Computed values

Calculations on Sb replacing Si at the NiSi2(111)/α-quartz SiO2(0001) coincidence interface (Si-terminated NiSi2, O-terminated SiO2) (most open Si site, solute density 1/0.88 nm⁻², coincidence cell 7:4, twist 19.1°, ε(SiO2) = 2.4%, 2.4%) with r²SCAN (remark: not checked against measurements; an idealized interface, with no sites tried inside the SiO2; the partner has distorted) yield a bulk-to-segregation-site energy difference for the solute, substitutional in bulk NiSi2 as reference (negative = exothermic segregation) of -2.51 eV.